Simulation summary

compound	system	method	remark	result
aqueous BF2-OSi(OH)3 + H2O reaction with NH3 assistance (B-O cleavage, borosilicate glass cluster model)	with 3 extra explicit water molecules and 1 M etchant, via an associative route	ωB97M-V/SMD//B3LYP-D4	this method missed its lab check	electronic energy of the pre-reaction complex with respect to the separated reactants -59.6 kJ/mol; electronic energy of formation of the first intermediate (adduct) from the isolated reactants -159.4 kJ/mol; Eel(TS2, H transfer) − Eel(separated reactants) -85.9 kJ/mol; INT2 (adduct) electronic energy relative to infinitely separated reactants -93.5 kJ/mol; Eel(product complex) − Eel(separated reactants) -154.8 kJ/mol
the aqueous cleavage of the Zr-O bond of Zr(OH)2F-OZr(OH)3 (a cluster model of ZrO2) by OH⁻	3 further explicit waters, etchant at 1 mol/L, hydrolysis	ωB97M-V/SMD//B3LYP-D4	this method missed its lab check; includes the metal's uptake of water; the metal may hold too few waters; forms with a further bridge, which can be much lower, were left out	electronic energy of the pre-reaction complex with respect to the separated reactants -209.0 kJ/mol; ZPE-uncorrected electronic energy of the Zr–O scission saddle point relative to the separated-reactant limit -165.0 kJ/mol